Simulation summary

(11-20)-oriented Th2N2S surface in P-3m1, No. 164, 12.0 Å film by r²SCAN → γ_surf 1.31 J/m2
Ni3CuAl2 in P4/mmm, (110) surface, 8.2 Å film by vdW-DF-cx (remark: doubtful: it includes the strain energy of another functional's geometry) → γ_surf 1.96 J/m2
(11-20)-oriented Cu5NiRu2 surface in P3m1, No. 156, 6.4 Å film by PBEsol → γ_surf 2.26 J/m2
Ga5PAs3Sb in Imm2, (010) surface, 4.0 Å film by r2SCAN+D3(BJ) (remark: doubtful: it includes the strain energy of another functional's geometry) → γ_surf 0.68 J/m2